{"compound": "Bi₃LiO₄I₂", "space_group": "Amm2, No. 38", "method": "DFT-r2SCAN", "Bader partial charge averaged over Li sites [e]": 0.92, "Bader partial charge averaged over Bi sites [e]": 1.83, "Bader partial charge averaged over O sites [e]": -1.28, "Bader partial charge averaged over I sites [e]": -0.64}
{"compound": "RhPdMnSe₄", "space_group": "Cm, No. 8", "method": "DFT-r2SCAN", "Bader partial charge averaged over Mn sites [e]": 1.14, "Bader partial charge averaged over Pd sites [e]": 0.25, "Bader partial charge averaged over Rh sites [e]": 0.33, "Bader partial charge averaged over Se sites [e]": -0.43}